compound & symmetry & system & theory & remark & result \\
\hline
tetragonal TaVW₄(110) surface & P4/mmm, tetragonal & 4.4 Å film & DFT-r2SCAN & - & calculated band gap 0.00 eV \\
monoclinic Mg₃BeGe₄P₈ & C2, monoclinic & - & DFT (LDA) & - & volume 20.4 Å³/atom \\
Co3Al & Fm-3m & - & DFT-HSE06 & doubtful: the cells may be in different spin or electronic states, so their differences needn't come from the stated change & magnetic moment 1.29 μB/atom \\
orthorhombic Li₄CuNCl₂(100) surface & Immm, orthorhombic & 3.6 Å film & HSEsol & - & electron affinity 2.27 eV \\